{"compound": "cubic lead sulfide (110)/orthorhombic Si2CN4 (100) interface", "method": "r2SCAN+rVV10", "work of separation [J/m²]": 0.748, "shortest distance across [Å]": 2.14, "interface dipole [eV]": -0.989}
{"compound": "bilayer of SnI4O12", "method": "r2SCAN+rVV10", "work of separation [J/m²]": 0.683, "shear stiffness [GPa/nm]": 49.6, "gap between the layers' outermost nuclei [Å]": 1.04}
{"compound": "tetragonal dimolybdenum boride (001)/cubic gallium phosphide (110) interface, lattice match 2", "method": "r2SCAN+rVV10", "remark": "this method failed a lab check: work of separation", "work of separation [J/m²]": 3.57}
{"compound": "monoclinic Cu2SiS3 (010)/hexagonal molybdenum ditelluride (0001) interface", "method": "r2SCAN+rVV10", "work of separation [J/m²]": 0.249, "shortest distance across [Å]": 3.55, "interface dipole [eV]": 0.00301}
{"compound": "cubic dysprosium oxide (110)/α-GaGeTe (0001) interface", "method": "r2SCAN+rVV10", "work of separation [J/m²]": 0.389, "shortest distance across [Å]": 2.97, "interface dipole [eV]": -0.154}
{"compound": "Fm-3m Au(100) on I4/mmm NbPd3(001)", "method": "r2SCAN+rVV10", "work of separation [J/m²]": 3.72, "shortest distance across [Å]": 2.67, "contact potential [eV]": 0.359}
{"compound": "P21/c Ba3As14(011) on P63/mmc WSe2(0001)", "method": "r2SCAN+rVV10", "work of separation [J/m²]": 0.0220, "shortest distance across [Å]": 3.16, "interface dipole [eV]": -0.402}
{"compound": "orthorhombic zirconium monosilicide (010)/fcc copper (111) interface, lattice match 4", "method": "r2SCAN+rVV10", "work of separation [J/m²]": 3.11, "shortest distance across [Å]": 2.24, "contact potential [eV]": -0.358}
{"compound": "orthorhombic Nb3B4 (001)/rhombohedral MgPSe3 (0001) interface", "method": "r2SCAN+rVV10", "remark": "this method failed a lab check: work of separation", "work of separation [J/m²]": 2.76}
{"compound": "rhombohedral barium hexafluorogermanate (01-12)/cubic barium stannate (110) interface", "method": "r2SCAN+rVV10", "work of separation [J/m²]": 1.44, "shortest distance across [Å]": 1.79, "interface dipole [eV]": 0.108}
{"compound": "fcc aluminum (111)/tetragonal calcium peroxide (001) interface", "method": "r2SCAN+rVV10", "remark": "this method failed a lab check: work of separation", "work of separation [J/m²]": 8.25}
{"compound": "P-3m1 BaMg2P2(10-11) on Fm-3m GeTe(100), fit 3", "method": "r2SCAN+rVV10", "work of separation [J/m²]": 0.636, "shortest distance across [Å]": 2.54, "interface dipole [eV]": -1.42}